* w-Ga₀.₇₅Sc₀.₂₅N:Al with Al at 50% of cation sites, fully relaxed Al₂₄Sc₁₂Ga₁₂N₄₈ supercell, one special quasi-random structure: HSE06 on r2SCAN+rVV10 geometries (remark: this method missed its lab check) calculated band gap (counting any defect levels) 4.60 eV
* noncentrosymmetric orthorhombic Pca2₁ polymorph of HfO₂, -1% biaxially strained (101) film, homogeneous polarization reversal by polar/spacer layer interchange: HSE06 on r2SCAN+rVV10 geometries calculated band gap (at the transition state) 6.46 eV
* w-Al₀.₇₅Sc₀.₂₅N:Y with Y at 8.33% of cation sites, (0001) thin film, in-plane biaxial strain -2%, one Al₃₂Sc₁₂Y₄N₄₈ quasirandom supercell, homogeneous ferroelectric switching along the path through the planar h-BN-like configuration: HSE06 on r2SCAN+rVV10 geometries calculated band gap (at the transition state) 2.67 eV
* cubic rocksalt (B1) AlN with magnesium and zirconium substituting 8.33% and 8.33% of the cations, respectively, fully relaxed Al₄₀Mg₄Zr₄N₄₈ supercell, one special quasi-random structure: PBEsol (remark: the same calculation in HSE06 missed its lab check) calculated band gap (counting any defect levels) 1.85 eV
* tetragonal (P42/nmc) ZrO2 with Sc on 6.25% of the cation sites and compensating vacancies on 1.56% of the O sites, clamped to the polar phase's (111) plane at -1% biaxial strain, in its own lowest orientation, one quasi-random Zr30Sc2O63 cell: HSE06 on r2SCAN+rVV10 geometries (remark: not checked against measurements) calculated band gap (counting any defect levels) 5.58 eV
* Hf₀.₅Zr₀.₅O₂:Si (6.25 cat%) in the monoclinic P21/c phase, in-plane cell vectors of the polar phase's (001) plane scaled by +2% biaxial strain, own orientation of lowest energy, one special quasi-random Hf₁₅Zr₁₅Si₂O₆₄ cell: r2SCAN (remark: not checked against measurements) calculated band gap (counting any defect levels) 4.42 eV
* Mg-doped layered hexagonal ZnO (33.3% of cation sites, layers held flat), fully relaxed Zn₃₂Mg₁₆O₄₈ supercell, one special quasi-random structure: LDA (remark: the same calculation in HSE06 missed its lab check) calculated band gap (counting any defect levels) 1.48 eV
* the 180° domain wall on (11-20) in wurtzite ZnSe, the armchair inversion boundary, at +3% biaxial strain across the polar axis: r2SCAN+rVV10 (remark: not checked against measurements; small changes of the gap are unreliable) calculated band gap (of a single domain, on the supercell's k-mesh) 1.72 eV, calculated band gap (with the walls, on the supercell's k-mesh) 1.71 eV, valence band edge relative to a single domain's 0.03 eV, conduction band edge relative to a single domain's 0.02 eV
* perovskite-type SrSnO₃, (111) epilayer with -2% biaxial strain, sp. gr. P21/c: DD-PBE0 on r2SCAN+rVV10 geometries (remark: not checked against measurements) calculated band gap 4.45 eV
* wurtzite ZnO with Li on 16.7% of the cation sites and B on 16.7% of the cation sites, stress-free, one quasi-random Zn32Li8B8O48 cell, uniform polarization reversal through the layered hexagonal structure: HSE06 on r2SCAN+rVV10 geometries calculated band gap (at the transition state) 2.91 eV
* 180-degree domain wall lying in (100) in ferroelectric Pca21 Hf₀.₅Zr₀.₅O₂, with the tetragonal pattern kept and the polar layers in register, cations ordered in planes that alternate along c, at +2% biaxial strain across the polar axis: HSE06 on r2SCAN+rVV10 geometries (remark: not checked against measurements) calculated band gap (of a single domain, on the supercell's k-mesh) 5.59 eV, calculated band gap (with the walls, on the supercell's k-mesh) 5.37 eV, valence band edge relative to a single domain's 0.15 eV, conduction band edge relative to a single domain's -0.07 eV
* Y-substituted rutile TiO₂ (8-f.u. supercell, 2 Y_Ti, 1 oxygen vacancy), fully strained (110) epilayer on IrO₂, lowest-energy configuration sampled, SG Cm: HSE06 on r2SCAN+rVV10 geometries (remark: not checked against measurements; the rutile cell is partly reconstructed; for one orientation of the dopants) calculated band gap 4.32 eV